Calculated properties

Formula	Symmetry	Case	measured	Theory	Remark	Ionization potential [eV]
Hf₂Pt₂S₃Se₅	-	Vac_Se× center (site 3 of 3) in a sheet, 36-atom cell	-	TASK	doubtful	5.83
ReSTe	P-1	sheet, 1 layer	-	revTPSS	-	5.05
Sr₂CdSb₂	Cmc2₁	(100) surface, 9.5 Å film	-	DFT (r2SCAN)	-	3.94
SrCaCr₂O₈	I4̄m2	(100) surface, 7.4 Å film	-	PBEsol+U	-	7.15
MoTlOI₄	C2	2D sheet, 2 layers	-	r2SCAN+rVV10	not the ground state	5.74
SrFeO₆I	P312	(112̄0) surface, 7.8 Å film	-	DFT (r2SCAN)	not the ground state	6.43
Rb₂N₃I	P4/mbm	(100) surface, 6.2 Å film	-	DFT (r2SCAN)	-	5.56
TiCl₂	R3m	2D sheet, 1 layer	-	r2SCAN+D3(BJ)	-	4.37
GaSb	P42/mnm	(001) surface, 6.5 Å film	GaSb (F-43m): ionisation energy 4.91 eV	hybrid DFT (HSE06)	-	5.03
CsKNa₂Te₂	P3̄m1	(101̄0) surface, 18.5 Å film	-	AM05	-	3.67
BeCdSe2	Pmc21	(010) surface, 20.9 Å film	-	r2SCAN+D3(BJ)	-	5.66
Bi₂Sb₂S₃Se₃	Pmc2₁	2D sheet, 1 layer	-	HISS	doubtful	6.20
wolframite-type MgMoO₄	-	(001) surface, 7.3 Å film	-	DFT (r2SCAN)	-	7.44
RhBiSe	P2₁3	(001) surface, 12.6 Å film	-	vdW-DF-cx	-	4.57
MgZn₃SSe₃	Cm	(010) surface, 10.0 Å film	-	hybrid DFT (HSE06)	-	6.56
IrAsTe	P2₁/c	(001) surface, 15.5 Å film	-	TM	-	4.90
NaSnF₂Cl	P2₁/m	(001) surface, 7.7 Å film	-	vdW-DF3-opt2	-	6.15
ordered In₀.₇₅Al₀.₂₅Sb	P3m1	(112̄0) surface, 6.8 Å film	-	DFT-PBEsol	-	4.95
In₂Ga₂Se₃Te	Pm	2D sheet, 3 layers	-	rVV10	doubtful	5.57
Mg2Cd2STe3	Cm	(010) surface, 6.7 Å film	-	HISS	-	6.30
Rb₄HfTe₄	I4̄2m	(110) surface, 15.7 Å film	-	hybrid DFT (HSE06)	-	4.62
CaMnOS	Cmc2₁	(100) surface, 9.4 Å film	-	DFT-PBEsol	not the ground state	3.44
Tl₂MnSnTe₄	I4̄2m	(100) surface, 12.6 Å film	-	optB88-vdW	not the ground state	5.27
Bi₂O₂BrI	-	2D sheet	-	DFT (LDA)	doubtful	6.65
TiMo4S8Se2	-	sheet	-	MS-PBEl	doubtful	5.75
Hf₂TiSe₆	P3̄1m	2D sheet, 1 layer	-	DFT (LDA)	-	5.52
At₂Br	C2	2D sheet, 1 layer	-	rVV10	-	5.79
Rb2MgCdF6	Fm-3m	(110) surface, 6.0 Å film	-	BLYP+D3(BJ)	-	6.39
NaMg2InSe4	I-42m	(100) surface, 12.5 Å film	-	hybrid DFT (HSE06)	-	6.12
SnSi₄C	Imm2	(100) surface, 3.6 Å film	-	DFT (r2SCAN)	-	5.12
CdHg2S3	Imm2	(100) surface, 12.4 Å film	-	DFT (r2SCAN)	-	5.93
HfSnO4	-	(001) film, about 10 Å thick (on the ordered crystal's own axes), with Se for the outermost O	-	DFT-PBEsol	-	6.37